Crystal & Space group & Functional & Remark & Mean electron effective mass [electron masses] \\
\hline
SnZnS$_{2}$ & #8 & MS-PBEl & - & 0.34 \\
MgZrNi2Bi2 & I-42d & r2SCAN & doubtful: the gap is so narrow that the bands may be inverted & 0.48 \\
RbMgSb & #129 & HSE06 & - & 0.28 \\
Zn$_{6}$S$_{2}$TeSe$_{3}$ & #1 & PBEsol & - & 0.11 \\
Mg$_{2}$Cd$_{2}$S$_{3}$Te & #160 & r2SCAN & - & 0.21 \\
Se3S5 & P1 & rev-vdW-DF2 & - & 0.61 \\
CsKSnF$_{6}$ & #156 & LDA & - & 0.61 \\
Ba$_{4}$TeSeH$_{4}$ & #65 & TASK & - & 0.54 \\
CsAlH$_{2}$ & #63 & r²SCAN+SOC & - & 0.30 \\
NaMg$_{2}$AlS$_{4}$ & #121 & vdW-DF2 & - & 0.27 \\
TaNbSbO7F & Amm2 & SCAN+rVV10 & - & 0.34 \\
SiGeS2Se2 & P21 & N12 & - & 1.19 \\
Bi$_{2}$SnO$_{5}$ & #36 & r2SCAN & - & 0.58 \\
Hf$_{3}$Zr$_{2}$S$_{6}$Se$_{4}$ & #8 & r²SCAN+D3(BJ) & doubtful & 0.56 \\
CsMgZn3As3 & Pmm2 & r²SCAN-L & - & 0.22 \\
CaTlSCl & R3m & r²SCAN+rVV10 & - & 1.12 \\